{"compound": "PtNi2Ag3O6 (010)", "space_group": "C2/m, No. 12", "system": "4.5 Å thick film", "method": "GGA-PBEsol", "surface energy [J/m2]": 0.97}
{"compound": "Al2PSb", "space_group": "Pmc21, No. 26", "method": "HSE", "formation energy [eV/atom]": -0.45}
{"compound": "MgHgS2 (100)", "space_group": "Pna21, No. 33", "system": "10.6 Å thick film", "method": "GGA-PBEsol", "electron affinity [eV]": 4.42}
{"compound": "Zr6GaBi2", "space_group": "P-62m, No. 189", "method": "PET-OMat-S (machine-learned potential)", "bulk modulus [GPa]": 100}
{"compound": "YClBr2", "space_group": "C2/m", "system": "sheet, 5 layers", "method": "r2SCAN+D3(BJ)", "ionization energy [eV]": 7.77}
{"compound": "Pd6Ge2As (10-10)", "space_group": "P-62m, No. 189", "system": "11.9 Å thick film", "method": "HSE03", "calculated band gap [eV]": 0.00}
{"compound": "TiMn3Co4", "space_group": "Im-3m, No. 229", "method": "RPA@PBEsol", "remark": "doubtful: it includes the strain energy of another functional's geometry", "formation energy [eV/atom]": -0.21}
{"compound": "RhAuCu2 (110)", "space_group": "P4/mmm, No. 123", "system": "3.9 Å thick film", "method": "HSE", "remark": "doubtful: the k-mesh, or the interpolation on it, may be too coarse", "work function [eV]": 5.08}
{"compound": "SnSb2Te4", "space_group": "R-3m, No. 166", "system": "Ta(Sn), sublattice concentration 1/4", "method": "B3PW91", "net spin moment of the cell [μB]": 3, "largest spin moment on one atom [μB]": 1.636}
{"compound": "Ca2MgIn6", "space_group": "P-3m1", "system": "(11-20) surface, 9.6 Å film", "method": "HSE", "remark": "doubtful: it includes the strain energy of another functional's geometry", "surface energy [J/m2]": 0.66}
{"compound": "triiron silicide", "space_group": "P63/mmc, No. 194", "method": "rVV10", "density of states within about 0.2 eV of the Fermi level [states/eV per atom]": 1.167, "spin polarisation near the Fermi level [%]": -2.00, "largest spin moment on one atom [μB]": 1.794, "magnetocrystalline anisotropy (positive for an easy axis) [meV/atom]": 0.110, "magnetocrystalline anisotropy per volume (positive for an easy axis) [MJ/m³]": 1.566, "orbital moment of the most magnetic element [μB]": 0.045, "experimental value": "Fe3Si (D03, Fm-3m): ordered moment 2.3 μB (for Fe, B site, approximate, neutron diffraction); Fe3Si (D0_3 (AlFe3 type), Fm-3m): magnetic anisotropy constant 0.0108 MJ/m³ (0 K)"}
{"compound": "MgRhCoSi", "space_group": "F-43m", "system": "neutral Co-on-Mg antisite, 32-atom cell", "method": "r²SCAN", "density of states within about 0.4 eV of the Fermi level [states/eV per atom]": 0.387, "spin polarisation near the Fermi level [%]": 30.29, "net spin moment of the cell [μB]": 7.601, "largest spin moment on one atom [μB]": 2.095}
{"compound": "Hf4TiCN4", "space_group": "I4/m", "system": "neutral C interstitial, 30-atom cell, from the pure elements", "method": "HSE", "remark": "doubtful: it includes the strain energy of another functional's geometry", "formation energy [eV]": 3.93}
{"compound": "InGaBi2 (110)", "space_group": "C2/m, No. 12", "system": "4.3 Å thick film", "method": "HSE", "remark": "doubtful", "work function [eV]": 3.97}
{"compound": "Pd2AuBi", "system": "(110) film, thickness of about 9 Å, with substitution of the outermost Au by Cu", "method": "HSE", "remark": "doubtful", "density of states within about 0.2 eV of the Fermi level [states/eV per atom]": 0.384}
{"compound": "Y4AsSe3", "space_group": "Pm-3m, No. 221", "system": "neutral V(As), 32-atom simulation cell, with respect to the elemental phases", "method": "GGA-PBEsol", "formation energy [eV]": 3.65}